According to r²SCAN+rVV10, tricarbonyl(2,3-dimethylbutadiene)ruthenium adsorbed on hydroxylated monoclinic HfO2(-111), with 2.3 terminal OH and 2.3 bridging OH per nm² (coverage 0.76 per nm², intact) has a q_ads (Bader, net) of 0.01 e and a VL shift upon adsorption of -0.70 eV. According to RPBE on r²SCAN+rVV10 geometries, the CoSi₂(001)/Pca2_1-Hf₀.₅Zr₀.₅O₂(001)/CoSi₂(001) junction in short circuit with Si termination of both electrodes (ordered alloy slab spanning 8 cation planes, fluorite-phase CoSi₂ constrained to the film's in-plane lattice, one domain, abrupt interfaces, polarization defined against cubic fluorite) (remark: the same calculation in r2SCAN+rVV10 missed its lab check; the electrode is strained by up to 5.1%; includes any change in the interface's bonding) has a ΔΦB for electrons (P away from electrode − P toward electrode) of 0.08 eV. According to transition-state theory on rev-vdW-DF2//r²SCAN+rVV10, the reaction O-H* + Ru(acac)3 → O-Ru(acac)2* + Hacac (Ru(acac)3 = tris(acetylacetonato)ruthenium) at a full inhibitor layer of acetic acid (bound by AcOH + OH* → C2H3O2* + H2O; 3.4 per nm²) on amorphous SiO₂ surface bearing 4.1 OH groups per nm² (1.45 nm² slab cell, gas phase at 10 Pa) (remark: not checked against measurements; an unconfirmed saddle; crowded by its periodic images; one patch of a glass that a learned potential made; the slab has a lower form; with estimated vibrations) has a common logarithm of the net per-site reaction rate in s⁻¹ at 150 °C, competition from other reactions ignored of -22.3, a common logarithm of the net per-site reaction rate in s⁻¹ at 250 °C, competition from other reactions ignored of -19.0 and a common logarithm of the net per-site reaction rate in s⁻¹ at 350 °C, competition from other reactions ignored of -16.7. At the r2SCAN level, Vac_Si in Ni₂Si in Pnma, no. 62 (remark: this method missed its lab check on diffusion in compounds) shows an E_f,eff (300 °C, stoichiometric composition) of 0.97 eV. At the ωB97X-D3(BJ) level, gaseous AlH(vinyl)⁺ (singlet, cation of: hydrido(vinyl)aluminium) shows a centre-to-ligand Al–H distance of 1.551 angstrom, a centre-to-ligand Al–C distance of 1.879 angstrom and a C–Al–H angle of 177 deg. At the r²SCAN + T-matrix and Boltzmann transport level, F on As's site in zinc-blende GaAs in F-43m (neutral, F relaxed off the site, like an interstitial beside a vacancy, 1e20 defects/cm³) (remark: this method missed its lab check) shows a lattice contribution to the thermal conductivity at 200 K of 26.0 W/(m·K), a lattice contribution to the thermal conductivity at 400 K of 16.0 W/(m·K) and a lattice contribution to the thermal conductivity at 600 K of 11.8 W/(m·K). At the HSE06 level, a nearest-neighbor F_O–Vac_Al pair in sapphire (Al₂O₃) (energetically preferred configuration in each charge state) (remark: the supercell may bias an open shell's anisotropy; not checked against measurements) shows a change in charged-state formation energy at EF = VBM, q = -1, hydrostatic ΔV/V = -1.5% of 86 meV, a change in charged-state formation energy at EF = VBM, q = -1, hydrostatic ΔV/V = +1.5% of -100 meV, a change in defect formation energy at -2% biaxial strain in the (001) plane for charge state -1, with the Fermi level at the VBM of -12 meV, a change in defect formation energy at +2% biaxial strain in the (001) plane for charge state -1, with the Fermi level at the VBM of -354 meV, a strain-induced shift in formation energy for the lowest-energy defect orientation, uniaxial stress along [100], -1% strain, q = -1, EF = E_VBM of -1 meV and a strain-induced shift in formation energy for the lowest-energy defect orientation, uniaxial stress along [100], +1% strain, q = -1, EF = E_VBM of -61 meV. At the rev-vdW-DF2 level, SiBr(CH₃)₃* → Si(CH₃)₃* + Br* on Mo(110) (remark: this method missed its lab check) shows an activation energy from the adsorbed reactant of 0.26 eV and a transition-state energy referenced to the vapor-phase reactant of -0.57 eV. According to r2SCAN, the Σ51 (117)[1-10] symmetric tilt grain boundary in fcc Rh (remark: this method missed its lab check) has a grain-boundary energy γGB of 1.437 J/m^2 and an interfacial excess volume per unit area of 0.22 angstrom. At the CCSD(T)//ωB97X-D3(BJ) level, dissociative electron ionisation of an isolated ZrHF molecule giving neutral ZrH, F⁺ and 2 outgoing electrons (remark: not checked against measurements; a ground state's spin is unsure) shows a thermodynamic energy threshold E_thr at 0 K of 24.20 eV. At the harmonic transition-state theory on rev-vdW-DF2 level, the dissociation of adsorbed Al(CH₃)ClF into adsorbed Al(CH₃)F and Cl on the Al/Ir-terminated IrAl(110) surface (remark: this method missed its lab check on barriers) shows a log10(kf/s⁻¹) at 200 °C of 9.4, a log10(kf/s⁻¹) at 300 °C of 10.0, a log10(kf/s⁻¹) at 400 °C of 10.5, a log10 of the reverse reaction rate per site in s⁻¹ at unit coverages and 300 °C of 10.0 and a log₁₀ of the surface reaction probability per collision from the gas phase at 300 °C of 0.0. According to r²SCAN-D4//ωB97X-D3(BJ), the product complex of the gas-phase ligand exchange TiBr4 + AlH(CH3)2 → TiHBr3 + Al(CH3)2Br (singlet) (remark: not checked against measurements) has a H_rel (298 K, separated reactants as zero) of -61.1 kJ mol⁻¹.